{"compound": "solute Cl atom at the [1-10] symmetric tilt CSL boundary Σ27(115) in fcc Cu", "system": "one solute atom per 1.00 nm²", "method": "r²SCAN", "remark": "this method missed its lab check", "impurity segregation energy from substitutional solution in bulk copper, energetically most favourable site (negative if bound) [eV]": -0.53}